DFT results

According to r2SCAN+D3(BJ), Zn₂SiGeSe₆ [R3] (uniaxial [0001] strain of +1.5%) has an energy relative to the unstrained structure of 0.526 meV atom⁻¹ and an applied uniaxial stress (σ > 0 for tension) of 0.498 GPa.
According to DFT-PBEsol, Rb₂TeO₃ [P321] ((0001) in-plane biaxial strain of +1.5%) has an energy relative to the unstrained structure of 1.759 meV atom⁻¹ and a mean biaxial stress (tension positive) of 0.809 GPa.
According to optB88-vdW, RbKAuAs (rubidium potassium gold arsenide) [P2₁/m] ((010) in-plane biaxial strain of -0.75%) has an energy relative to the unstrained structure of 0.520 meV atom⁻¹ and a mean biaxial stress (tension positive) of -0.364 GPa.
At the SevenNet-l3i5+D3(BJ) (machine-learned potential) level, rhombohedral Bi₂Te₃ (+3% [112̄0] uniaxial strain, lateral dimensions fixed) shows an energy relative to the unstrained structure of 5.415 meV atom⁻¹ and an applied uniaxial stress (σ > 0 for tension) of 1.667 GPa.
At the PET-OMat-S (machine-learned potential) level, Ca₂PdAu intermetallic [Fm3̄m] ((110) in-plane biaxial strain of +0.5%) shows an energy relative to the unstrained structure of 0.302 meV atom⁻¹ and a mean biaxial stress (tension positive) of 0.405 GPa.
At the PET-OMAD-S (machine-learned potential) level, CaLaNiCu intermetallic [Amm2] (uniaxial [001] strain of -1.5%) (remark: doubtful: it relaxed to a cell whose proportions differ from the given one's by over 8%) shows an energy relative to the unstrained structure of 0.650 meV atom⁻¹ and an applied uniaxial stress (σ > 0 for tension) of -0.662 GPa.
According to SG4, wurtzite BeO (uniaxial [11̄00] strain of -1%) has an energy relative to the unstrained structure of 0.910 meV atom⁻¹ and an applied uniaxial stress (σ > 0 for tension) of -3.955 GPa.
At the WC level, BeZnGe₂As₄ [I4̄] (uniaxial [110] strain of -1%) shows an energy relative to the unstrained structure of 0.818 meV atom⁻¹ and an applied uniaxial stress (σ > 0 for tension) of -1.221 GPa.
At the EAM (force field) level, Co2FeAl [Fm-3m] (-3% biaxial strain in the (001) plane) shows an energy relative to the unstrained structure of 10.83 meV atom⁻¹ and a mean biaxial stress (tension positive) of -4.266 GPa.
According to DFT-PBEsol, Ca2V2O7 [P-1] (-1% biaxial strain in the (001) plane) has an energy relative to the unstrained structure of 1.387 meV atom⁻¹ and a mean biaxial stress (tension positive) of -1.714 GPa.
At the TM level, Cd₂HfSnO₆ (cadmium hafnium tin oxide) [R3] ((0001) in-plane biaxial strain of +1.5%) shows an energy relative to the unstrained structure of 5.260 meV atom⁻¹ and a mean biaxial stress (tension positive) of 4.683 GPa.
At the DFT (r2SCAN) level, GaAlNAs [P222₁] ((010) in-plane biaxial strain of +2%) shows an energy relative to the unstrained structure of 6.199 meV atom⁻¹ and a mean biaxial stress (tension positive) of 3.117 GPa.
At the GFN1-xTB (tight binding) level, NiSi₂ (nickel silicide) [Fm3̄m] ((001)-plane biaxial strain: +2%, cell clamped out of plane) shows an energy relative to the unstrained structure of 6.792 meV atom⁻¹ and a mean biaxial stress (tension positive) of 3.423 GPa.
At the DFT (LDA) level, SnGe₄SSe₄ [R3m] (uniaxial [0001] strain of -3%) (remark: doubtful: it relaxed to a cell whose proportions differ from the given one's by over 8%) shows an energy relative to the unstrained structure of 3.284 meV atom⁻¹ and an applied uniaxial stress (σ > 0 for tension) of -1.630 GPa.
At the rigid-ion Morse (force field) level, Ruddlesden-Popper Ba₂SnO₄ (+1% [001] uniaxial strain, lateral dimensions fixed) shows an energy relative to the unstrained structure of 0.907 meV atom⁻¹ and an applied uniaxial stress (σ > 0 for tension) of 1.733 GPa.
At the CHGNet 0.3.0 (machine-learned potential) level, Ga₅N₃As₂ [R3m] ((101̄0) in-plane biaxial strain of +2%) shows an energy relative to the unstrained structure of 3.086 meV atom⁻¹ and a mean biaxial stress (tension positive) of 1.297 GPa.
At the DFT (r2SCAN) level, wurtzite GaN (uniaxial [11̄00] strain of -2.4%) shows an energy relative to the unstrained structure of 6.307 meV atom⁻¹ and an applied uniaxial stress (σ > 0 for tension) of -7.284 GPa.
At the PET-OMat-S (machine-learned potential) level, CsKNa₂Te₂ (cesium potassium sodium telluride) [P4mm] ((110) in-plane biaxial strain of +1.2%) shows an energy relative to the unstrained structure of 0.943 meV atom⁻¹ and a mean biaxial stress (tension positive) of 0.316 GPa.
According to r2SCAN+rVV10, SnSb₂Te₄ [R3̄m] (uniaxial [11̄00] strain of -1.5%) has an energy relative to the unstrained structure of 1.316 meV atom⁻¹ and an applied uniaxial stress (σ > 0 for tension) of -0.848 GPa.
At the TM level, ScAlN2 [C2/m] (+1% uniaxial strain along [100]) shows an energy relative to the unstrained structure of 1.252 meV atom⁻¹ and an applied uniaxial stress (σ > 0 for tension) of 4.424 GPa.
At the CHGNet 0.3.0 (machine-learned potential) level, Y₂In₂GaN₅ (yttrium indium gallium nitride) [R3̄m] ((101̄0) in-plane biaxial strain of -0.75%) shows an energy relative to the unstrained structure of 0.123 meV atom⁻¹ and a mean biaxial stress (tension positive) of -0.741 GPa.
According to N12, LaAuO₂ (lanthanum gold oxide) [R3̄m] ((0001) in-plane biaxial strain of +0.5%) has an energy relative to the unstrained structure of 0.329 meV atom⁻¹ and a mean biaxial stress (tension positive) of 0.808 GPa.
At the DFT-PBEsol level, BaSn2O3 [C2/c] (+0.75% shear strain between [001] and [010]) shows an energy relative to the unstrained structure of 0.065 meV atom⁻¹ and a shear component of the stress tensor of 0.140 GPa.
At the DFT (LDA) level, Ba₄O₃ (barium oxide) [P4̄3m] ((111) in-plane biaxial strain of +2.4%) shows an energy relative to the unstrained structure of 5.064 meV atom⁻¹ and a mean biaxial stress (tension positive) of 1.197 GPa.
At the PET-OMat-S+D3(BJ) (machine-learned potential) level, MgVO₃ (magnesium vanadium oxide) [Cmcm] (uniaxial [001] strain of -1%) shows an energy relative to the unstrained structure of 0.882 meV atom⁻¹ and an applied uniaxial stress (σ > 0 for tension) of -1.965 GPa.
According to r2SCAN-L, delafossite AgInO2 [R-3m] (-1.6% biaxial strain in the (11-20) plane) has an energy relative to the unstrained structure of 6.883 meV atom⁻¹ and a mean biaxial stress (tension positive) of -4.128 GPa.
At the PET-OMAD-S+D3(BJ) (machine-learned potential) level, TiAuIn intermetallic [F4̄3m] ((001) in-plane biaxial strain of +2%) shows an energy relative to the unstrained structure of 8.242 meV atom⁻¹ and a mean biaxial stress (tension positive) of 3.321 GPa.
According to DFT-PBEsol, chalcopyrite CuAlSe₂ (uniaxial [110] strain of +0.75%) has an energy relative to the unstrained structure of 0.298 meV atom⁻¹ and an applied uniaxial stress (σ > 0 for tension) of 0.599 GPa.
According to SevenNet-l3i5 (machine-learned potential), Pb5S3Se2 [R-3m] (-4.5% uniaxial strain along [0001]) has an energy relative to the unstrained structure of 7.071 meV atom⁻¹ and an applied uniaxial stress (σ > 0 for tension) of -1.702 GPa.
At the PBEsol+D3 level, KLaS2 [R-3m] (+3% uniaxial strain along [1-100]) shows an energy relative to the unstrained structure of 5.364 meV atom⁻¹ and an applied uniaxial stress (σ > 0 for tension) of 2.078 GPa.
According to DFT (LDA), SnO (tin oxide) [Pmn2₁] (under +3.6% shear between [100] and [001]) has an energy relative to the unstrained structure of 1.769 meV atom⁻¹ and a shear component of the stress tensor of 0.910 GPa.
According to rev-vdW-DF2, InGaSSe [Cm] ((001) in-plane biaxial strain of -0.75%) has an energy relative to the unstrained structure of 0.514 meV atom⁻¹ and a mean biaxial stress (tension positive) of -0.506 GPa.